First-principles data

Crystal	Symmetry	System	Method	Result	expt.
monoclinic Cu$_{10}$Ag$_4$PtNi	Pm	-3% uniaxial strain parallel to [001]	PBEsol	cell volume per atom 13 Å3/atom	-
tetragonal GaHg$_2$AgTe$_4$	I$\bar{4}$2m	-1.5% biaxial strain parallel to (001)	PBEsol	energy difference ΔE with respect to the unstrained lattice 2.054 meV/atom; average in-plane stress (σ$_{xx}$ + σ$_{yy}$)/2 (tensile > 0) -0.682 GPa	-
orthorhombic Ta$_3$Al	Immm	-	LAK	calculated band gap E$_g$ 0.0 eV	Ta3Al (phase not stated): band gap = 0 eV (metallic, no gap)
tetragonal PtLaAs	I4$_1$md	-	MACE-MPA-0 (machine-learned potential)	softest optical mode frequency at q = 0 (negative if unstable) 14.89 cm-1	-